Task: estimate the GGA-PBE result for an iron-on-molybdenum substitution (FeMo) in molybdenite (MoS2) [No. 194] (under +0.75% of biaxial strain in the (0001) plane, 1 in 8).
Answer: net spin moment of the cell 2 μB and largest spin moment on one atom 1.962 μB

Q: What does GGA-PBEsol give for a nickel-on-chromium substitution (NiCr) in a sheet of CrOCl (1 in 8) (remark: doubtful)?
A: The net spin moment of the cell is 18 μB and the largest spin moment on one atom is 2.278 μB.

Q: What does GGA-PBE give for a carbon-on-nitrogen substitution (CN) (site 1 of 8) in Ge5HfN8 [No. 6] (1 in 16)?
A: The net spin moment of the cell is 1 μB and the largest spin moment on one atom is 0.441 μB.

Q: What does PBEsol+D3(BJ) give for an oxygen-on-fluorine substitution (OF) in PbCa3F8 [No. 221] (1 in 16)?
A: The net spin moment of the cell is 1 μB and the largest spin moment on one atom is 0.446 μB.

Q: What does r2SCAN+rVV10 give for a neutral aluminum vacancy (VAl) (site 2 of 2) in Al3GaO6 [No. 148] (40-atom cell)?
A: The net spin moment of the cell is 3 μB and the largest spin moment on one atom is 0.499 μB.

Task: estimate the PBE+D3(BJ) result for a vanadium-on-tungsten substitution in 2H-WSe2 (under -0.5% of biaxial strain in the (0001) plane, 25% V) (remark: doubtful: the moment doesn't fit the electron count, so bands are partly filled on this k-mesh).
Answer: net spin moment of the cell 0.776 μB and largest spin moment on one atom 0.690 μB

Task: estimate the GGA-PBE result for a neutral Sb vacancy in LaPtSb [F-43m] (24-atom cell) (remark: doubtful: the moment doesn't fit the electron count, so bands are partly filled on this k-mesh).
Answer: net spin moment of the cell 0.554 μB and largest spin moment on one atom 0.034 μB

Q: What does GGA-PBEsol give for a neutral aluminum vacancy (VAl) in AlGaLi2O4 [No. 12] (32-atom cell)?
A: The net spin moment of the cell is 3 μB and the largest spin moment on one atom is 0.355 μB.